Computed values

* rhombohedral LaNi2Si(11-20) (R-3m), 4.0-Å-thick slab: PBEsol N(E) within ~0.2 eV of E_F 0.953 states/eV per atom
* Cd2MnS3 (Imm2), (010) surface, 6.0 Å film: PBE net spin moment 0.8 μB/atom
* rhombohedral Ge3Si3N8 (R3), neutral point defect v(Ge), supercell size: 28 atoms: PBE average outward displacement of the defect's nearest neighbors 0.013 Å, maximum atomic displacement in the host lattice 0.116 Å
* hexagonal ScAu3 (P63/mmc): MS2 N(E) within ~0.4 eV of E_F 0.486 states/eV per atom